| Compound | Space group | Method | Bulk modulus K [GPa] |
|---|---|---|---|
| monoclinic FeCaF5 | P2_1/c, No. 14 | r2SCAN+U | 56 |
| orthorhombic CdBaSiO4 | Ama2, No. 40 | DFT-r2SCAN | 67 |
| orthorhombic TiTl4O4 | Pnma, No. 62 | r2SCAN+rVV10 | 10 |
| LiCrGe2O6 | R-3 | r2SCAN+U | 86 |
| tetragonal Al4Fe2SrSi2 | P4/mmm, No. 123 | DFT-r2SCAN | 89 |
| orthorhombic PtNiCo | Imm2, No. 44 | DFT-r2SCAN | 226 |
| CaAlGeN3 | Cc | r2SCAN+rVV10 | 167 |
| orthorhombic Hf2InO4N | Cmcm, No. 63 | DFT-r2SCAN | 181 |
| monoclinic CoFe5MnV | C2/m, No. 12 | DFT-r2SCAN | 161 |
| orthorhombic VScKO4F | Pna2_1, No. 33 | DFT-r2SCAN | 48 |
| HfZnAl2 | P4/mmm | DFT-PBEsol | 115 |
| WAs2Te2 | R3m | r2SCAN+rVV10 | 35 |